We ran DD-PBE0 on H at an interstitial site in amorphous In-Al oxide (In:Al = 2:1 at. ratio) (remark: a learned potential made the glass; not checked against measurements; only 6 of 12 sites gave a value; in r2SCAN it would probably ionise first at most sites; a larger cell would probably lower r2SCAN's barrier at some sites) and found that its σ of the lowest single-hop energy barrier over sites, metal-bound H → hydroxyl, charge -1 is 0.22 eV.

We ran DFT-r2SCAN on an additional bismuth atom in the amorphous Ta4N5 matrix (relaxed from the largest voids, site-averaged) (remark: a learned potential made the glass) and found that its electrons lost by Bi at the lowest-barrier hop's transition state (Bader analysis) is 0.24 e, its Bader volume of Bi at the saddle point of the lowest-barrier hop is 25.7 Å³, its Bi magnetic moment at the saddle point of the easiest hop is 0 μ_B and its nearest-neighbor distance of Bi at the saddle point of the lowest-barrier hop is 2.42 Å.

We ran ωB97X-D3(BJ) on the gas-phase protolysis Pt(acac)2 + (CH3)3CNH2 → Pt((CH3)3CNH)(acac) + Hacac (Hacac: acetylacetone (enol), acac: acetylacetonate) and found that its S(products) − S(reactants) at 298 K and 1 bar is 34.7 J/(mol K) and its ZPE correction to ΔH_rxn is -3.3 kJ mol⁻¹.

We ran DFT-r2SCAN on interstitial O in zinc-blende GaAs (F-43m) (charge -2, Td symmetry, local vibrational mode: the only one, 3-fold degenerate) and found that its harmonic frequency ω is 394 cm-1, its harmonic wavenumber for a supercell of 64 lattice sites with single-k-point sampling is 402 cm-1 and its harmonic vibrational frequency with ¹⁸O substituted for ¹⁶O at the defect O atom is 374 cm-1.

We ran optB88-vdW on rev-vdW-DF2 geometries on an ordered monolayer of the amine C10H6F17N (R-NH2 → RNH2*, R = 1H,1H,2H,2H-perfluorodecyl) on bare Ti(0001) (2.25 molecules per nm², 1 per cell) (remark: not checked against measurements; r2SCAN+rVV10's magnetism here may be an artefact; noisy by about 0.05 eV) and found that its bare-surface work function Φ0 is 4.58 eV.

When the band of the symmetric N-H stretch of NH2 bonded to Si (the higher in wavenumber of 2 such; one mode per cell) at the reacting site after the step N-H* + SiMe3(NMe2) → N-SiMe3* + HNMe2 on amorphous Si3N4 at surface coverages of 4.3 nm⁻² for NH2 and 4.3 nm⁻² for NH (1.2 nm² supercell) is calculated with DFT-PBEsol (remark: one small patch, and a learned potential made the glass; the product may have lower forms), the average length of the bonds undergoing the stretching vibration is 1.024 Å.

When the gas-phase ion-pair formation e⁻ + MeSH → SMe⁺ (rearranged) + H⁻ + e⁻ (parent molecule: methanethiol) is calculated with CCSD(T)//ωB97X-D3(BJ) (remark: not checked against measurements), the 0 K thermochemical threshold energy is 10.82 eV.

When the reaction Ru(dmbd)* → Ru(CH3C(CH)C(CH2)CH3)* + H* on Ru/Si-terminated CsCl-type RuSi(110) precovered with 14.4 Si per nm² (0.97 nm² cell, dmbd: 2,3-dimethylbutadiene) is calculated with RPBE//rev-vdW-DF2 (remark: this method puts whole depositions too far uphill; the surface itself rearranges; an adsorbed state may be short-lived), the ΔE_rxn (species adsorbed separately) is 0.50 eV.

When an H atom (neighbours In at 1.80 Å (which has 5 O); nearest O at 2.62 and 2.85 Å) at an O vacancy holding one H (charge +1; as H on metal; the missing O was bonded to 4 In; nearest metals In at 2.0 Å, In at 2.4 Å, In at 2.5 Å, In at 2.6 Å and In at 3.4 Å) in non-crystalline In2O3 is calculated with HSE06 on r2SCAN geometries (remark: such values missed their lab check, which had only other elements; a learned potential made the glass), the electric quadrupole coupling constant C_Q of the ²H nucleus is 0.051 MHz and the η (EFG) is 0.10.

When the gas-phase dissociative electron attachment e⁻ + TeCl(OSiMe3) → TeCl⁻ + OSiMe3 is calculated with B2GP-PLYP-D3(BJ)//ωB97X-D3(BJ) (remark: not checked against measurements), the 0 K thermochemical threshold energy is 0.66 eV.

We ran rev-vdW-DF2 on the band of the symmetric C-H stretch of CH3 bonded to N (6 modes per cell) at the reacting site after the step Mg-O-H* + Hf(NMe2)4 → Mg-O-Hf(NMe2)3* + HNMe2 (earlier: MgCp2 binds at O-H and loses Cp as CpH, then H2O replaces the grafted group's Cp with OH, releasing CpH) on α-cristobalite SiO2(101) with 4.9 single silanols per nm² (1.6 nm² cell) (remark: the product may have lower forms) and found that its average length of the bonds undergoing the stretching vibration is 1.109 Å.

When a Ta-on-Mg substitution (Ta(Mg)) in ordered Mg0.5Zn0.5Se (No. 115) (ordered alloy) is calculated with r2SCAN+rVV10, the Q_Bader(Ta), q = +3 is 1.93 e, the Q_Bader(Ta), q = +2 is 1.74 e, the Q_Bader(Ta), q = +1 is 1.51 e, the Q_Bader(Ta), q = 0 is 1.25 e and the Q_Bader(Ta), q = -1 is 1.32 e.

We ran r2SCAN+rVV10 on Mg-substituted polar orthorhombic HfO2 with Mg on 3.12% of cation sites, having compensating vacancies on 1.56% and uncompensated vacancies on 1.56% of its O sites (fully relaxed, single Hf31MgO62 SQS) and found that its average volume per cation is 33.00 Å³ and its mean anion polar displacement (fluorite reference) is 0.277 Å.

We ran DFT-r2SCAN on ruthenium (No. 225) (uniaxial tension along [100] superimposed on a constant hydrostatic tensile stress of 2 GPa, other stress components relaxed, stress and strain relative to the hydrostatic state) (remark: past the first instability in r2SCAN) and found that its relative change in volume ΔV/V0 under 22.5% tensile strain is 10.9 %, its relative change in volume ΔV/V0 under 25% tensile strain is 12.0 %, its relative change in volume ΔV/V0 under 27.5% tensile strain is 13.2 % and its relative change in volume ΔV/V0 under 30% tensile strain is 14.4 %.

When one NO molecule on free-standing graphene with a six-atom hole (one ring) whose 6 rim atoms each carry one H is calculated with r2SCAN+rVV10 (remark: r2SCAN+rVV10 missed its lab check on the few such cases measured; a lower site may be missing), the permeation barrier from the physisorbed state is 1.43 eV.

When the removal of one surface atom as H2O(g) on initially clean m-HfO2(001) with 11.4 HBr/nm² adsorbed (rearranged structure) (surface unit cell of 1.05 nm²) is calculated with HSE06//r2SCAN+rVV10 (remark: not checked against measurements; a rebuilt layer, which a real surface needn't reach; an upper bound), the removal energy at the easiest site found, with any ligands taken from the surface is 0.85 eV.

We ran RPBE//r2SCAN+rVV10 on the reaction Hf* + 4 F* + 2 Zn(C2H5)2(g) → Hf vacancy + HfF2(C2H5)2(g) + 2 ZnF(C2H5)(g) at a top Hf atom (originally bonded to 6 F) on HfOF2 in the amorphous phase (surface unit cell of 1.39 nm²) (remark: r2SCAN+rVV10 missed its lab check on which materials etch; one site of one small amorphous model) and found that its ΔE_overall per atom removed is 3.03 eV.

When an unsupported 6-cation-layer (100) slab cleaved from ferroelectric o-HfO2 (Pca21) (c is the polar axis, 1×2 cell, bare, 1 Nb substituting Hf plus 1 N substituting O per 51 Å² cell, in the second cation layer) is calculated with one-shot HSE06 on r2SCAN+rVV10 orbitals and geometries (remark: not checked against measurements; the doped film is only metastable), the E_sol, Nb from monoclinic NbON, monoclinic HfO2 given off is 0.333 eV per Nb.

When the bimolecular oxidative-addition reaction between Ni(PF3)3(g) and CH3CH2I(g) producing Ni(C2H5)I(PF3)3(g) is calculated with ωB97M-V//ωB97X-D3(BJ), the κ_Eckart (highest TS, 100 °C) is 1.1, the κ_Eckart (highest TS, 200 °C) is 1.1, the κ_Eckart (highest TS, 300 °C) is 1 and the κ_Eckart (highest TS, 400 °C) is 1.

When one impact of a neutral 75 eV Ar atom on Si(100)-2×1 fully covered by F-Si-Si-F dimers (normal incidence, impact parameter 1.31 Å to Si (2.5 Å below the top) and 0.63 Å to another Si (3.9 Å below the top), slab at 0 K, depths below the host's highest atom, negative above it) is calculated with r2SCAN molecular dynamics (remark: one trajectory, not a mean), the projectile nearest-neighbour distance after 0.7 fs is 3.23 Å, the projectile nearest-neighbour distance after 4.1 fs is 2.77 Å, the projectile nearest-neighbour distance after 7.5 fs is 2.39 Å, the projectile nearest-neighbour distance after 11 fs is 2.16 Å, the projectile nearest-neighbour distance after 14.4 fs is 2.14 Å and the projectile nearest-neighbour distance after 17.9 fs is 2.33 Å.

We ran rev-vdW-DF2 on gaseous Tl(C12H28NP2S2) (C12H28NP2S2 has SMILES CC(C)P(=S)(N=P([S-])(C(C)C)C(C)C)C(C)C) (from the P-1 crystal, 2 f.u. per primitive cell) and found that its dipole moment is 1.95 D, its lowest harmonic wavenumber is 18 cm-1 and its average Tl-S bond distance is 2.811 Å.

We ran r2SCAN on PBEsol geometries on randomly distributed Zn_Rh substitutional defects in rhodium (No. 225) (2.9 defects per 100 lattice sites) and found that its Fermi-level DOS per atom is 1.2 states/(eV atom).

We ran DFT-r2SCAN on interstitial H near the interface of SiO2 on Si0.75Ge0.25(110) strained to Si (0.2 Å into the Si0.75Ge0.25 from interface 1, bonded to 1 Si at charge +1, bonded to 1 Si at charge -1) (remark: one site in one model; its rebonding leaves an atom further out short of a bond; its depth differs with its charge; the same calculation in HSE06 missed its lab check) and found that its spacing of the (q/q−1) and (q+1/q) charge transition levels, U_eff = ε(q/q−1) − ε(q+1/q), at q = 0 is -0.65 eV.

We ran harmonic transition-state theory on r2SCAN+rVV10//rev-vdW-DF2 on the elementary step Ni(CH2CHCH2)2* → Ni(CH2CHCH2)(CH2CHCH)* + H* on NiSi(111) (Ni/Si termination, CH3 precoverage 5.2 nm⁻²) (1.16 nm² surface supercell) (remark: the same calculation in rev-vdW-DF2 missed its lab check on clean surfaces' barriers; the surface itself rearranges; the layer rearranges into a higher form than its reference, and a lower one may exist; may be too fast, as any rise to the separated fragments isn't counted) and found that its log10 of the forward rate constant in s⁻¹ at 200 °C is -2.6, its log10 of the forward rate constant in s⁻¹ at 300 °C is -0.5, its log10 of the forward rate constant in s⁻¹ at 400 °C is 1.0 and its base-10 logarithm of the reaction probability per incident gas molecule at 300 °C, if not blocked by the layer is -12.6.

When the recoil ejection of P from the surface of adsorbate-free InP(110) (P recoil at polar 25° from the outward normal, random open azimuth, P 0.01 Å below the topmost atom with 3 bonds to surface In atoms, 1.47 nm² slab cell, 0 K) is calculated with DFT-r2SCAN, the mean phosphorus-indium bond length to the surface before the kick is 2.53 Å, the Bader charge on the kicked P atom before the kick is -0.80 e and the mean Bader charge on the bonded In neighbors before the kick is 0.86 e.

We ran r2SCAN on HSE06 geometries on a W-on-Hf substitution (W(Hf)) in ordered Hf0.5Zr0.5O2 (No. 7) (polar orthorhombic phase, Hf and Zr in alternate (001) planes, charge -1, spin 3/2, about C1 symmetry, nucleus: Hf with 7 O at 2.04 to 2.24 Å, 3.42 Å from the atom with the most spin) and found that its local spin population from Voronoi analysis is 0.007 electrons.

When Si on C's site near the interface of nitrided SiO2 on the polar faces of 4H-SiC (3.1 Å into the 4H-SiC from interface 2, the C face, (000-1), of 4H-SiC against nitrided SiO2, at a site bonded to 4 Si, Fermi level at the VBM of 4H-SiC, against Si and graphite) is calculated with DFT-r2SCAN (remark: one site in one model; not checked against measurements), the defect formation energy in charge state 0 is 3.40 eV, the defect formation energy in charge state -1 is 5.61 eV and the defect formation energy in charge state -2 is 7.68 eV.

When AlP (F-43m) with Sn replacing 1.56% of the Al atoms (3.8×10²⁰ cm⁻³) (periodic dopants in charge state q = 0, undoped lattice parameters from r2SCAN, w/o SOC) is calculated with HSE06 on r2SCAN geometries (remark: not checked against measurements), the free-electron-to-donor ratio n/ND is 1 and the computed undoped host band gap is 2.286 eV.

When a Li-on-Y substitution (Li(Y)) in Al3N4Y (No. 8) (ordered alloy) is calculated with DFT-HSE06 (remark: a further charge may be stable), the maximum stable charge state, q_max is 2 e and the lower end of the stable charge-state range is -2 e.

When Al on Si's site next to O on N's site in Si2N2O (Cmc21) (charge -1, spin 1/2, about C1 symmetry, nucleus: O with 2 Si at 1.62 to 1.63 Å, 3.54 Å from the atom with the most spin) is calculated with DFT-HSE06 (remark: this charge is never the stable one), the ¹⁷O A_iso is -7.08 MHz, the anisotropic ¹⁷O hyperfine coupling constant b (A∥ = a + 2b) is -1.36 MHz, the ¹⁷O quadrupole coupling constant is -5.45 MHz, the quadrupole asymmetry parameter is 0.06, the local spin population from Voronoi analysis is 0.036 electrons and the net s-electron spin within the atom's projector augmented-wave sphere is 0.001 electrons.

When the gas-phase protolysis Ir(acac)(CO)2 + HBr → IrBr(CO)2 + Hacac (Hacac: acetylacetone (enol), acac: acetylacetonate) is calculated with ωB97X-D3(BJ), the internuclear separation of the reacting Ir–O bond in the first reactant is 2.04 Å, the Mayer bond order in reactant 1 of the Ir–O bond involved in the reaction is 0.94, the q(Ir) (Hirshfeld, reactant 1) is 0.09 e, the bond distance d(H–Br) (reactant 2, reacting bond) is 1.42 Å and the MBO of the reacting H–Br bond in reactant 2 is 0.99.

When the gas-phase addition Mo((CH3)3CN)2Cl2 + BCl3 → Mo(BCl2NC(CH3)3)((CH3)3CN)Cl3 is calculated with ωB97X-D3(BJ), the Δ‡S at 298 K and 1 bar (singlet PES, referenced to separated reactants) is -210.3 J/(mol K) and the ΔE_ZPE (singlet TS minus separated reactants) is 6.6 kJ mol⁻¹.